Relaxed structures from a DFT study of Be on Hf's site in HfZrO4 (P21)

They can include metastable forms and reference structures, such as a clean host or a free molecule. Learned potentials proposed many of the starting structures, and made any amorphous part.

A periodic cell (BeHf15O64Zr16, charge -1, atomic moments summing to 0.9 μB), relaxed in r2SCAN with forces of up to 0.15 eV/Å left:
96
Lattice="-0.0046 0 10.5321 10.0993 0 5.2652 -0.0023 10.1551 5.266" pbc="T T T"
O 2.229 0.82 2.192
Zr 1.096 2.596 2.46
O 2.843 3.301 3.382
O 0.195 1.304 3.915
O 5.22 1.268 3.857
O 0.187 6.393 3.87
O 0.164 3.849 4.07
O 2.824 0.748 4.514
O 7.864 0.741 4.589
O 2.858 5.833 4.563
Hf 3.864 2.576 5.091
Hf 1.115 0.027 5.435
Hf 1.19 5.09 5.438
O 2.238 8.359 5.931
O 2.198 3.306 5.972
O 7.241 3.258 5.976
O 4.808 1.266 6.441
O 4.887 6.315 6.464
O 9.737 1.414 6.651
O 4.865 3.795 6.685
O 2.154 0.729 7.146
O 7.127 0.67 7.227
O 2.17 5.804 7.185
O 7.215 5.779 7.188
Zr 6.23 2.535 7.747
Zr 1.144 2.553 7.75
Zr 1.165 7.693 7.668
Zr 6.291 7.595 7.765
Zr 8.951 0.045 8.007
Zr 3.96 10.097 8.047
Zr 3.858 0.035 8.071
Zr 3.851 5.059 8.077
Zr 8.912 5.13 8.098
O 2.873 3.213 8.623
O 7.911 3.291 8.624
O 2.899 8.319 8.606
O 8.001 8.333 8.627
O 0.008 1.421 9.004
O 5.189 1.264 9.126
O 5.223 6.328 9.114
O 0.178 6.4 9.113
O 0.195 3.871 9.34
O 0.191 8.93 9.31
O 5.201 3.783 9.367
O 5.26 8.865 9.353
O 7.881 0.776 9.817
O 2.841 5.813 9.832
O 7.883 5.855 9.841
O 2.76 0.611 9.852
Hf 3.789 2.46 10.375
Hf 8.913 2.558 10.367
Hf 3.857 7.6 10.362
Hf 8.997 7.71 10.397
Hf 1.146 5.123 10.703
Hf 6.219 5.064 10.695
Hf 6.214 10.152 10.726
O 7.24 3.282 11.243
O 7.227 8.349 11.222
O 2.194 8.376 11.238
O 2.182 3.306 11.257
O 4.847 1.221 11.711
O 9.884 1.287 11.705
O 4.848 6.327 11.708
O 9.924 6.345 11.708
O 9.902 3.82 11.94
O 4.848 3.769 11.959
O 9.806 8.823 11.988
O 4.822 8.866 11.959
O 7.206 0.714 12.456
O 2.157 5.843 12.454
O 7.201 5.787 12.455
Zr 6.241 2.548 13.009
Zr 6.238 7.623 12.986
Zr 1.129 7.661 12.969
Zr 3.842 5.068 13.316
Zr 8.915 5.104 13.335
Zr 8.935 0.047 13.361
O 7.889 3.317 13.902
O 7.89 8.341 13.905
O 2.778 8.436 13.991
O 5.22 6.34 14.372
O 5.221 3.811 14.612
O 5.222 8.879 14.605
O 0.325 8.963 14.583
O 7.897 5.843 15.107
Be 1.833 9.371 15.227
Hf 8.965 2.508 15.648
Hf 8.917 7.652 15.59
Hf 3.933 7.57 15.658
Hf 6.252 5.042 15.963
Hf 6.244 10.143 15.955
O 7.258 8.358 16.521
O 9.889 6.41 16.999
O 9.905 3.912 17.189
O 4.911 8.832 17.217
O 9.892 8.928 17.17

A periodic cell (BeHf31O128Zr32, charge -2), relaxed in r2SCAN:
192
Lattice="10.1016 -10.1551 -0.0009 -10.1016 -10.1551 0.0009 -10.097 0 -10.5312" pbc="T T T"
Hf -13.953 -15.245 -10.367
Hf -8.931 -15.206 -10.359
Hf -3.874 -10.163 -10.357
Hf -13.974 -10.142 -10.358
Hf -8.924 -10.137 -10.369
Hf -13.966 -5.062 -10.369
Hf -8.923 -5.065 -10.369
Be -18.028 -10.264 -10.045
O -7.882 -17.001 -9.832
O -2.87 -11.962 -9.844
O -12.932 -11.933 -9.827
O -7.904 -11.941 -9.84
O -12.945 -6.866 -9.836
O -7.893 -6.864 -9.833
O -2.837 -6.878 -9.83
O -7.811 -1.686 -9.823
O -10.275 -3.805 -9.353
O -5.245 -13.96 -9.345
O -10.292 -13.922 -9.331
O -15.323 -8.869 -9.319
O -10.29 -8.865 -9.345
O -5.261 -8.875 -9.339
O -5.218 -3.8 -9.344
O -0.37 -8.76 -9.161
O -5.224 -16.495 -9.125
O -10.242 -16.438 -9.133
O -0.273 -11.488 -9.086
O -15.299 -11.407 -9.109
O -10.278 -11.396 -9.138
O -5.255 -11.423 -9.126
O -10.275 -6.333 -9.13
O -5.224 -6.339 -9.126
O -7.899 -19.625 -8.663
O -12.979 -14.52 -8.61
O -7.933 -14.491 -8.61
O -2.893 -14.526 -8.607
O -2.956 -9.491 -8.578
O -12.98 -9.427 -8.615
O -7.943 -9.441 -8.613
O -7.92 -4.319 -8.634
Zr -8.946 -17.806 -8.124
Zr -13.952 -12.682 -8.064
Zr -8.917 -12.663 -8.068
Zr -3.859 -12.673 -8.075
Zr -13.962 -7.59 -8.065
Zr -8.912 -7.595 -8.069
Zr -3.848 -7.614 -8.074
Zr -8.939 -2.461 -8.115
Zr -1.145 -10.126 -7.784
Zr -11.267 -15.217 -7.729
Zr -6.244 -15.229 -7.738
Zr -16.307 -10.142 -7.691
Zr -11.28 -10.128 -7.742
Zr -6.226 -10.132 -7.734
Zr -6.234 -5.053 -7.745
Zr -11.272 -5.043 -7.745
O -7.21 -17.073 -7.191
O -12.249 -11.971 -7.192
O -7.213 -11.969 -7.185
O -2.188 -11.994 -7.167
O -12.249 -6.894 -7.199
O -7.205 -6.891 -7.201
O -2.159 -6.886 -7.186
O -7.207 -1.809 -7.174
O -4.875 -13.953 -6.676
O -9.915 -13.942 -6.663
O -14.95 -8.869 -6.655
O -9.922 -8.865 -6.698
O -4.875 -8.867 -6.668
O -9.913 -3.777 -6.691
O -4.87 -3.795 -6.68
O 0.231 -8.881 -6.626
O -9.907 -16.487 -6.467
O -4.853 -16.487 -6.464
O -14.943 -11.414 -6.454
O -9.896 -11.402 -6.489
O -4.866 -11.406 -6.459
O 0.197 -11.403 -6.472
O -9.9 -6.323 -6.472
O -4.854 -6.331 -6.464
O -7.256 -14.485 -5.963
O -2.192 -14.492 -5.967
O -12.299 -9.404 -5.974
O -7.256 -9.388 -5.975
O -2.197 -9.39 -5.971
O 2.865 -9.412 -5.962
O -7.25 -4.329 -5.973
O -2.202 -4.318 -5.966
Hf -1.176 -12.675 -5.457
Hf -6.228 -17.755 -5.441
Hf -11.269 -12.67 -5.435
Hf -6.231 -12.678 -5.432
Hf -11.272 -7.598 -5.443
Hf -6.223 -7.598 -5.434
Hf -1.168 -7.608 -5.445
Hf -6.226 -2.529 -5.44
Hf -8.935 -15.215 -5.084
Hf -3.874 -15.218 -5.099
Hf -13.964 -10.137 -5.075
Hf -8.927 -10.139 -5.109
Hf -3.871 -10.138 -5.104
Hf 1.167 -10.136 -5.1
Hf -8.928 -5.06 -5.102
Hf -3.873 -5.068 -5.098
O -2.851 -17.021 -4.576
O -7.9 -11.932 -4.564
O -2.845 -11.936 -4.561
O 2.203 -11.945 -4.566
O -2.847 -6.867 -4.566
O 2.2 -6.866 -4.566
O -7.896 -6.85 -4.579
O -2.856 -1.796 -4.571
O -5.247 -13.946 -4.074
O -0.192 -13.941 -4.077
O -10.274 -8.865 -4.126
O -5.248 -8.87 -4.071
O -0.203 -8.865 -4.055
O 4.847 -8.872 -4.068
O -5.255 -3.805 -4.076
O -0.204 -3.78 -4.053
O -5.228 -16.486 -3.861
O -0.194 -16.481 -3.869
O -10.305 -11.396 -3.923
O -5.227 -11.406 -3.857
O -0.181 -11.402 -3.871
O 4.866 -11.412 -3.86
O -5.228 -6.337 -3.86
O -0.184 -6.327 -3.86
O -2.889 -14.504 -3.355
O -2.888 -19.583 -3.349
O -7.952 -14.53 -3.337
O 2.154 -14.52 -3.343
O -7.955 -9.448 -3.332
O -2.894 -9.437 -3.344
O 2.151 -9.434 -3.346
O -2.9 -4.368 -3.343
Zr -3.854 -17.756 -2.791
Zr -3.869 -12.67 -2.802
Zr 1.18 -12.671 -2.808
Zr -8.951 -12.628 -2.769
Zr -8.948 -7.602 -2.792
Zr -3.875 -7.605 -2.798
Zr 1.178 -7.59 -2.801
Zr -3.871 -2.523 -2.793
Zr -6.243 -15.209 -2.475
Zr -1.187 -15.212 -2.459
Zr -1.184 -10.13 -2.473
Zr 3.864 -10.135 -2.473
Zr -6.242 -5.076 -2.467
Zr -1.188 -5.046 -2.451
Zr -6.269 -10.154 -2.442
Zr -11.242 -10.148 -2.444
O -2.196 -16.995 -1.91
O -7.167 -12.028 -1.947
O -2.155 -11.969 -1.928
O 2.881 -11.977 -1.926
O -7.202 -6.937 -1.924
O -2.161 -6.902 -1.926
O 2.886 -6.897 -1.924
O -2.217 -1.812 -1.903
O -10.075 -8.75 -1.536
O -4.857 -13.964 -1.417
O 0.178 -13.929 -1.406
O -4.865 -8.884 -1.406
O 0.179 -8.869 -1.408
O 5.219 -8.874 -1.412
O -4.878 -3.804 -1.412
O 0.198 -3.812 -1.392
O -9.948 -11.449 -1.325
O -4.869 -16.492 -1.194
O 0.205 -16.45 -1.199
O -4.839 -11.424 -1.187
O 0.196 -11.398 -1.208
O 5.217 -11.413 -1.198
O -4.86 -6.342 -1.193
O 0.193 -6.34 -1.2
O -2.202 -14.456 -0.698
O 2.846 -14.484 -0.71
O -2.2 -9.403 -0.702
O 2.84 -9.399 -0.708
O 7.868 -9.405 -0.69
O -2.197 -4.329 -0.702
O 2.859 -4.327 -0.695
O -7.2 -9.486 -0.633
Hf -1.13 -17.817 -0.166
Hf -6.209 -12.697 -0.179
Hf -1.17 -12.668 -0.176
Hf 3.871 -12.689 -0.171
Hf -6.239 -7.63 -0.163
Hf -1.176 -7.602 -0.174
Hf 3.881 -7.605 -0.175
Hf -1.113 -2.454 -0.176

A periodic cell (BeHf31O128Zr32), relaxed in r2SCAN:
192
Lattice="10.1016 -10.1551 -0.0009 -10.1016 -10.1551 0.0009 -10.097 0 -10.5312" pbc="T T T"
Hf -13.964 -15.266 -10.368
Hf -8.948 -15.174 -10.355
Hf -14.006 -10.168 -10.37
Hf -3.884 -10.159 -10.352
Hf -8.934 -10.137 -10.362
Hf -13.96 -5.061 -10.365
Hf -8.925 -5.059 -10.351
Be -19.03 -10.975 -10.345
O -18.021 -9.567 -10.23
O -7.939 -2.035 -9.865
O -7.899 -16.932 -9.777
O -2.836 -11.953 -9.83
O -12.956 -11.928 -9.836
O -7.906 -11.936 -9.837
O -12.959 -6.87 -9.824
O -7.915 -6.888 -9.846
O -2.852 -6.889 -9.827
O -5.243 -13.967 -9.348
O -10.308 -13.904 -9.319
O -15.366 -8.89 -9.337
O -10.32 -8.868 -9.349
O -5.269 -8.89 -9.347
O -10.316 -3.79 -9.313
O -5.235 -3.83 -9.338
O -15.349 -11.445 -9.153
O -0.064 -11.365 -9.181
O -5.243 -16.506 -9.126
O -10.28 -16.402 -9.136
O -10.286 -11.391 -9.126
O -5.245 -11.434 -9.129
O -0.393 -8.722 -9.136
O -5.231 -6.361 -9.117
O -10.294 -6.333 -9.137
O -7.884 -19.551 -8.751
O -12.994 -14.519 -8.612
O -7.947 -14.463 -8.604
O -2.904 -14.54 -8.605
O -13.015 -9.454 -8.617
O -2.954 -9.498 -8.573
O -7.954 -9.444 -8.606
O -7.965 -4.443 -8.575
Zr -9.01 -17.722 -8.106
Zr -13.958 -12.704 -8.068
Zr -8.928 -12.654 -8.061
Zr -3.855 -12.685 -8.069
Zr -13.954 -7.604 -8.059
Zr -8.926 -7.595 -8.072
Zr -3.852 -7.627 -8.071
Zr -8.906 -2.545 -8.056
Zr -1.13 -10.118 -7.787
Zr -11.294 -15.191 -7.717
Zr -6.269 -15.229 -7.739
Zr -16.269 -10.174 -7.718
Zr -11.295 -10.133 -7.734
Zr -6.234 -10.143 -7.742
Zr -11.283 -5.058 -7.734
Zr -6.231 -5.088 -7.728
O -7.234 -17.058 -7.183
O -12.252 -11.996 -7.191
O -7.218 -11.97 -7.175
O -2.134 -12.006 -7.218
O -12.257 -6.91 -7.195
O -7.21 -6.925 -7.185
O -2.18 -6.87 -7.167
O -7.187 -1.834 -7.206
O -4.885 -13.97 -6.688
O -9.922 -13.939 -6.653
O -14.957 -8.887 -6.67
O -9.926 -8.876 -6.695
O -4.883 -8.884 -6.682
O -9.916 -3.809 -6.661
O -4.867 -3.808 -6.67
O 0.23 -8.875 -6.631
O -9.921 -16.479 -6.474
O -4.866 -16.505 -6.474
O -14.941 -11.419 -6.473
O -4.845 -11.427 -6.481
O 0.203 -11.411 -6.486
O -9.906 -6.339 -6.465
O -9.907 -11.4 -6.442
O -4.867 -6.346 -6.442
O 2.83 -9.423 -6.063
O -7.264 -14.485 -5.966
O -2.207 -14.49 -5.972
O -12.307 -9.412 -5.973
O -2.187 -9.386 -5.983
O -7.253 -4.332 -5.958
O -7.254 -9.412 -5.94
O -2.21 -4.323 -5.946
Hf -6.243 -17.769 -5.461
Hf -6.222 -12.708 -5.461
Hf -1.163 -12.688 -5.46
Hf -11.274 -12.68 -5.419
Hf -11.269 -7.612 -5.437
Hf -6.233 -7.615 -5.433
Hf -1.18 -7.601 -5.437
Hf -6.219 -2.55 -5.433
Hf -8.937 -15.22 -5.085
Hf -3.879 -15.245 -5.109
Hf -3.843 -10.152 -5.149
Hf -13.969 -10.147 -5.076
Hf -8.925 -10.147 -5.087
Hf 1.161 -10.141 -5.108
Hf -8.932 -5.075 -5.09
Hf -3.878 -5.089 -5.08
O -2.856 -17.038 -4.579
O -2.827 -11.943 -4.581
O 2.209 -11.948 -4.579
O 2.192 -6.868 -4.569
O -2.844 -1.787 -4.553
O -7.85 -11.91 -4.52
O -7.892 -6.863 -4.55
O -2.868 -6.9 -4.532
O -5.242 -13.969 -4.084
O -0.191 -13.945 -4.067
O -10.264 -8.878 -4.117
O -5.234 -8.91 -4.108
O -0.223 -8.874 -4.056
O 4.839 -8.895 -4.087
O -5.25 -3.822 -4.063
O -0.195 -3.786 -4.05
O -5.235 -16.51 -3.872
O -0.204 -16.487 -3.864
O -5.19 -11.457 -3.913
O -0.175 -11.404 -3.875
O 4.877 -11.433 -3.862
O -0.19 -6.331 -3.864
O -10.267 -11.412 -3.842
O -5.235 -6.373 -3.821
O -2.889 -14.528 -3.359
O 2.157 -9.435 -3.378
O -2.878 -19.585 -3.345
O -7.945 -14.505 -3.343
O 2.151 -14.531 -3.329
O -2.94 -9.471 -3.33
O -2.892 -4.364 -3.339
O -7.941 -9.45 -3.222
Zr -3.863 -17.76 -2.794
Zr -8.926 -12.657 -2.766
Zr -3.83 -12.718 -2.809
Zr 1.18 -12.673 -2.809
Zr -8.955 -7.584 -2.773
Zr -3.892 -7.646 -2.772
Zr 1.173 -7.602 -2.801
Zr -3.856 -2.534 -2.785
Zr -6.198 -10.263 -2.625
Zr -6.242 -15.24 -2.485
Zr -1.185 -15.216 -2.45
Zr -1.191 -10.139 -2.482
Zr 3.863 -10.147 -2.479
Zr -6.253 -5.091 -2.452
Zr -1.185 -5.049 -2.455
Zr -11.262 -10.125 -2.44
O -2.208 -16.997 -1.906
O -7.193 -11.959 -1.893
O -2.147 -11.979 -1.936
O 2.886 -11.981 -1.927
O -2.191 -6.883 -1.922
O 2.882 -6.92 -1.94
O -2.127 -1.837 -1.913
O -7.241 -6.953 -1.84
O -10.089 -8.744 -1.535
O -4.873 -13.976 -1.425
O 0.174 -13.919 -1.395
O -5.179 -8.924 -1.387
O 0.143 -8.869 -1.408
O 5.215 -8.889 -1.419
O -4.875 -3.824 -1.414
O 0.187 -3.788 -1.388
O -4.877 -16.506 -1.198
O 0.192 -16.442 -1.188
O -9.82 -11.382 -1.151
O -4.829 -11.434 -1.242
O 0.182 -11.389 -1.204
O 5.246 -11.432 -1.201
O -4.868 -6.371 -1.159
O 0.183 -6.327 -1.201
O -2.218 -14.452 -0.699
O 2.848 -14.485 -0.7
O -2.303 -9.352 -0.747
O 2.825 -9.409 -0.723
O 7.869 -9.417 -0.686
O 2.864 -4.381 -0.709
O -2.197 -4.319 -0.695
Hf -1.145 -17.806 -0.167
Hf -6.205 -12.741 -0.184
Hf -1.177 -12.666 -0.17
Hf 3.87 -12.693 -0.169
Hf -1.189 -7.592 -0.178
Hf 3.864 -7.618 -0.177
Hf -1.145 -2.493 -0.164
Hf -6.244 -7.536 -0.075

A periodic cell (BeHf31O128Zr32, charge +2), relaxed in r2SCAN:
192
Lattice="10.1016 -10.1551 -0.0009 -10.1016 -10.1551 0.0009 -10.097 0 -10.5312" pbc="T T T"
Hf -13.925 -15.294 -10.367
Hf -8.926 -15.189 -10.358
Hf -13.998 -10.171 -10.377
Hf -3.884 -10.15 -10.377
Hf -8.926 -10.141 -10.358
Hf -13.946 -5.059 -10.375
Hf -8.946 -5.042 -10.425
O -17.906 -9.46 -10.332
O -7.884 -16.918 -9.784
O -12.964 -11.946 -9.843
O -7.891 -11.924 -9.816
O -2.822 -11.918 -9.811
O -12.933 -6.859 -9.815
O -2.833 -6.884 -9.824
O -7.866 -6.785 -9.803
O -7.847 -2.904 -9.584
O -5.24 -13.965 -9.355
O -5.249 -8.889 -9.354
O -0.169 -8.936 -9.434
O -10.298 -13.945 -9.315
O -15.326 -8.889 -9.341
O -10.31 -8.871 -9.348
O -5.189 -3.866 -9.33
O -10.302 -3.836 -9.275
O -15.408 -11.471 -9.202
O -10.295 -16.496 -9.128
O -5.232 -16.506 -9.13
O -10.284 -11.41 -9.111
O -5.235 -11.425 -9.124
O -5.195 -6.374 -9.103
O -10.249 -6.333 -9.147
O -0.155 -11.492 -9.022
O -7.802 -19.533 -8.847
O -7.817 -4.128 -8.74
O -12.97 -14.524 -8.602
O -7.938 -14.46 -8.611
O -2.908 -14.532 -8.606
O -13.01 -9.483 -8.615
O -7.936 -9.411 -8.612
O -2.89 -9.441 -8.623
Zr -8.953 -17.747 -8.111
Zr -13.928 -12.698 -8.088
Zr -3.864 -12.685 -8.065
Zr -13.95 -7.612 -8.069
Zr -8.915 -7.597 -8.065
Zr -3.838 -7.644 -8.064
Zr -8.919 -12.663 -8.05
Zr -9.05 -2.476 -7.876
Zr -1.166 -10.151 -7.798
Zr -11.305 -5.086 -7.751
Zr -11.27 -15.206 -7.711
Zr -6.256 -15.223 -7.747
Zr -16.252 -10.17 -7.72
Zr -11.286 -10.136 -7.723
Zr -6.238 -10.147 -7.743
Zr -6.09 -5.104 -7.687
O -7.234 -17.049 -7.2
O -12.244 -12.003 -7.188
O -2.172 -11.988 -7.167
O -12.245 -6.93 -7.201
O -2.165 -6.88 -7.179
O -7.217 -6.837 -7.176
O -7.258 -1.742 -7.197
O -7.234 -11.949 -7.144
O -4.886 -13.967 -6.686
O -14.951 -8.89 -6.666
O -9.917 -8.877 -6.679
O -4.889 -8.877 -6.689
O 0.188 -8.889 -6.74
O -4.832 -3.804 -6.661
O -9.915 -13.943 -6.644
O -9.941 -3.825 -6.636
O -9.899 -16.492 -6.471
O -4.862 -16.507 -6.483
O -14.954 -11.428 -6.501
O -4.858 -11.42 -6.466
O -9.895 -6.339 -6.47
O -9.901 -11.404 -6.414
O 0.135 -11.404 -6.392
O -4.849 -6.332 -6.445
O 2.798 -9.372 -6.107
O -7.282 -4.297 -6.056
O -7.268 -14.473 -5.97
O -2.213 -14.497 -5.975
O -12.296 -9.419 -5.966
O -2.206 -9.378 -5.991
O -7.269 -9.375 -5.942
O -2.186 -4.34 -5.94
Hf -6.232 -17.763 -5.464
Hf -1.185 -7.6 -5.451
Hf -11.271 -12.686 -5.412
Hf -6.216 -12.714 -5.449
Hf -1.211 -12.708 -5.404
Hf -11.26 -7.615 -5.436
Hf -6.229 -7.617 -5.424
Hf -6.225 -2.541 -5.442
Hf -3.877 -15.257 -5.109
Hf -8.941 -15.212 -5.081
Hf -13.97 -10.151 -5.085
Hf -8.927 -10.138 -5.071
Hf -3.853 -10.136 -5.141
Hf 1.177 -10.138 -5.104
Hf -8.921 -5.08 -5.088
Hf -3.85 -5.082 -5.053
O -2.839 -17.043 -4.577
O -2.836 -11.923 -4.554
O 2.21 -11.938 -4.581
O 2.221 -6.829 -4.558
O -2.841 -1.79 -4.554
O -7.876 -6.852 -4.537
O -2.861 -6.895 -4.536
O -7.806 -11.864 -4.445
O -5.228 -13.98 -4.079
O -0.179 -13.951 -4.058
O -10.267 -8.869 -4.072
O -5.237 -8.91 -4.099
O -0.199 -8.874 -4.102
O 4.832 -8.9 -4.097
O -5.257 -3.819 -4.077
O -0.194 -3.771 -4.027
O -5.212 -16.533 -3.882
O -0.177 -16.482 -3.87
O -5.197 -11.463 -3.892
O 4.871 -11.433 -3.876
O -0.187 -6.322 -3.864
O -10.249 -11.406 -3.813
O -0.168 -11.407 -3.837
O -5.225 -6.371 -3.824
O -2.901 -19.607 -3.353
O -2.866 -14.521 -3.365
O 2.176 -14.517 -3.361
O 2.162 -9.43 -3.395
O -7.937 -14.452 -3.345
O -2.923 -9.46 -3.332
O -2.893 -4.357 -3.333
O -7.926 -9.43 -3.21
Zr -3.853 -17.778 -2.799
Zr -3.799 -12.709 -2.821
Zr 1.19 -12.671 -2.794
Zr -8.923 -7.572 -2.782
Zr -3.884 -7.646 -2.764
Zr 1.171 -7.605 -2.824
Zr -3.857 -2.519 -2.783
Zr -8.914 -12.63 -2.749
Zr -6.205 -10.281 -2.604
Zr -6.251 -15.281 -2.523
Zr -1.167 -15.211 -2.461
Zr -1.184 -10.141 -2.479
Zr 3.862 -10.14 -2.484
Zr -6.238 -5.086 -2.458
Zr -11.292 -10.144 -2.439
Zr -1.188 -5.027 -2.449
O 2.888 -6.956 -1.952
O -2.163 -17.029 -1.925
O -2.126 -11.983 -1.922
O 2.886 -11.965 -1.921
O -2.179 -6.869 -1.922
O -2.126 -1.835 -1.904
O -7.233 -6.939 -1.84
O -7.263 -11.924 -1.7
O -4.841 -13.992 -1.427
O 0.187 -13.926 -1.394
O -5.172 -8.942 -1.393
O 0.141 -8.858 -1.423
O 5.211 -8.895 -1.425
O -9.954 -8.816 -1.435
O -4.868 -3.825 -1.42
O 0.214 -3.728 -1.363
O -4.791 -11.456 -1.273
O -4.853 -16.521 -1.201
O 0.199 -16.458 -1.196
O 0.189 -11.39 -1.184
O 5.247 -11.431 -1.205
O -4.854 -6.377 -1.164
O 0.198 -6.301 -1.214
O -9.922 -11.233 -1.032
O 2.927 -4.484 -0.768
O -2.196 -14.474 -0.7
O 2.842 -14.471 -0.715
O 2.818 -9.39 -0.72
O 7.86 -9.371 -0.725
O -2.304 -9.341 -0.743
O -2.172 -4.318 -0.688
Hf -6.069 -12.829 -0.259
Hf -1.162 -17.757 -0.174
Hf -1.159 -12.682 -0.163
Hf 3.872 -12.69 -0.168
Be -9.446 -9.799 -0.186
Hf -1.182 -7.593 -0.184
Hf 3.863 -7.607 -0.178
Hf -6.234 -7.549 -0.077
Hf -1.108 -2.457 -0.098

A periodic cell (BeHf31O128Zr32, charge +4), relaxed in r2SCAN with forces of up to 0.18 eV/Å left:
192
Lattice="10.1016 -10.1551 -0.0009 -10.1016 -10.1551 0.0009 -10.097 0 -10.5312" pbc="T T T"
Be -19.363 -9.379 -10.503
Hf -13.924 -15.26 -10.363
Hf -8.928 -15.157 -10.354
Hf -13.981 -10.148 -10.383
Hf -8.923 -10.125 -10.359
Hf -3.893 -10.115 -10.365
Hf -14.034 -5.086 -10.357
Hf -8.91 -5.072 -10.401
O -17.773 -9.196 -10.294
O -9.243 -0.951 -10.276
O -12.974 -11.935 -9.852
O -7.881 -11.897 -9.814
O -2.839 -11.875 -9.811
O -2.842 -6.854 -9.809
O -12.923 -6.83 -9.791
O -7.853 -6.785 -9.804
O -7.858 -16.83 -9.722
O -10.233 -18.995 -9.351
O -15.283 -13.979 -9.38
O -10.302 -13.914 -9.326
O -5.234 -13.936 -9.339
O -15.287 -8.853 -9.327
O -10.306 -8.857 -9.337
O -5.239 -8.861 -9.333
O -10.226 -3.797 -9.299
O -15.434 -11.438 -9.241
O -5.216 -16.477 -9.11
O -10.299 -16.446 -9.12
O 0.054 -11.461 -9.108
O -10.274 -11.388 -9.102
O -5.228 -11.395 -9.12
O -10.252 -6.318 -9.132
O -5.208 -6.341 -9.11
O -7.731 -19.402 -8.81
O -7.8 -4.199 -8.766
O -2.798 -14.394 -8.73
O -12.981 -14.504 -8.606
O -7.936 -14.411 -8.61
O -12.996 -9.476 -8.608
O -7.926 -9.388 -8.616
O -2.862 -9.399 -8.62
Zr -8.95 -17.65 -8.053
Zr -13.935 -12.692 -8.086
Zr -3.874 -12.645 -8.056
Zr -13.935 -7.611 -8.056
Zr -8.918 -12.64 -8.044
Zr -8.925 -7.596 -8.047
Zr -3.861 -7.595 -8.039
Zr -6.199 -5.077 -7.76
Zr -8.855 -2.732 -7.815
Zr -11.284 -15.177 -7.721
Zr -6.269 -15.192 -7.738
Zr -16.205 -10.129 -7.723
Zr -11.279 -10.137 -7.707
Zr -6.247 -10.126 -7.732
Zr -1.177 -10.079 -7.733
Zr -11.327 -5.105 -7.746
O -2.09 -11.939 -7.254
O -7.204 -1.728 -7.309
O -7.234 -16.988 -7.151
O -12.244 -12.003 -7.187
O -12.249 -6.896 -7.175
O -2.161 -6.871 -7.168
O -7.237 -6.826 -7.154
O -7.233 -11.916 -7.127
O -4.875 -13.952 -6.707
O -9.918 -13.939 -6.669
O -9.911 -8.878 -6.656
O -4.874 -8.872 -6.68
O 0.211 -8.863 -6.706
O -4.901 -3.796 -6.703
O -14.926 -8.869 -6.647
O -9.979 -3.863 -6.629
O -9.907 -16.473 -6.47
O -4.857 -16.494 -6.475
O -14.93 -11.407 -6.498
O -4.827 -11.409 -6.478
O 0.206 -11.431 -6.467
O -9.904 -6.346 -6.448
O -4.871 -6.327 -6.445
O -9.913 -11.406 -6.349
O 2.826 -9.369 -6.121
O -7.406 -4.152 -6.115
O -7.261 -14.428 -5.98
O -2.243 -14.447 -6.019
O -12.293 -9.396 -5.957
O -2.177 -9.38 -5.999
O -2.212 -4.312 -5.958
O -7.27 -9.372 -5.928
Hf -6.197 -12.688 -5.453
Hf -6.203 -2.519 -5.452
Hf -6.22 -17.754 -5.448
Hf -11.275 -12.706 -5.405
Hf -1.174 -12.678 -5.44
Hf -11.252 -7.623 -5.412
Hf -6.23 -7.605 -5.424
Hf -1.173 -7.584 -5.431
Hf -8.912 -15.215 -5.118
Hf -3.869 -15.241 -5.121
Hf -13.955 -10.135 -5.08
Hf -3.855 -10.119 -5.136
Hf 1.188 -10.131 -5.125
Hf -8.931 -5.087 -5.066
Hf -3.87 -5.085 -5.082
Hf -8.908 -10.154 -5.018
O -2.834 -17.025 -4.563
O -2.819 -11.92 -4.605
O 2.232 -11.904 -4.61
O -2.848 -6.874 -4.533
O -7.861 -6.816 -4.505
O 2.233 -6.831 -4.548
O -2.796 -1.74 -4.523
O -7.762 -11.861 -4.402
O -5.218 -13.966 -4.091
O -0.184 -13.944 -4.073
O -5.225 -8.891 -4.1
O -0.193 -8.873 -4.09
O 4.863 -8.881 -4.08
O -5.256 -3.803 -4.105
O -0.153 -3.795 -4.074
O -10.278 -8.883 -4.026
O -5.216 -16.507 -3.87
O -5.172 -11.439 -3.908
O -0.154 -11.399 -3.874
O 4.892 -11.421 -3.88
O -0.16 -6.343 -3.884
O -0.175 -16.487 -3.847
O -5.221 -6.36 -3.82
O -10.164 -11.422 -3.657
O -7.899 -14.48 -3.38
O -2.86 -14.518 -3.373
O 2.187 -14.486 -3.371
O 2.19 -9.406 -3.408
O -2.883 -4.334 -3.365
O -2.872 -19.582 -3.33
O -2.916 -9.463 -3.346
O -7.893 -9.369 -3.229
Zr -3.77 -12.692 -2.858
Zr -3.856 -17.749 -2.797
Zr 1.196 -12.657 -2.808
Zr -8.922 -7.573 -2.765
Zr -3.888 -7.65 -2.768
Zr 1.193 -7.61 -2.806
Zr -3.863 -2.525 -2.803
Zr -8.837 -12.757 -2.73
Zr -6.199 -10.256 -2.617
Zr -6.214 -15.258 -2.511
Zr -1.164 -15.2 -2.46
Zr -1.169 -10.131 -2.489
Zr 3.874 -10.133 -2.483
Zr -6.251 -5.082 -2.462
Zr -1.186 -5.103 -2.533
Zr -11.329 -10.136 -2.419
O -2.161 -17.027 -1.905
O -2.11 -11.98 -1.948
O 2.893 -11.946 -1.929
O -2.166 -6.92 -1.944
O 2.874 -6.854 -1.908
O -2.114 -1.86 -1.879
O -7.249 -6.912 -1.806
O -7.319 -11.791 -1.63
O -4.849 -13.958 -1.444
O 0.191 -13.925 -1.411
O -9.882 -8.909 -1.361
O -5.172 -8.933 -1.385
O 0.157 -8.873 -1.416
O 5.228 -8.87 -1.412
O -4.876 -3.817 -1.425
O 0.125 -3.828 -1.418
O -4.774 -11.445 -1.306
O -4.862 -16.482 -1.198
O 0.194 -16.48 -1.173
O 0.199 -11.389 -1.19
O 5.262 -11.412 -1.201
O -4.848 -6.374 -1.171
O 0.195 -6.34 -1.212
O 0.068 -1.376 -0.892
O -2.259 -4.437 -0.765
O 2.804 -4.198 -0.801
O -2.196 -14.46 -0.708
O 2.847 -14.449 -0.714
O 2.828 -9.362 -0.732
O 7.888 -9.361 -0.7
O -2.29 -9.344 -0.748
Hf -6.021 -12.766 -0.29
Hf -1.203 -17.723 -0.158
Hf -1.159 -12.662 -0.17
Hf 3.866 -12.667 -0.174
Hf -1.177 -7.594 -0.182
Hf 3.873 -7.604 -0.169
Hf -6.231 -7.51 -0.053
Hf -1.391 -2.783 -0.094
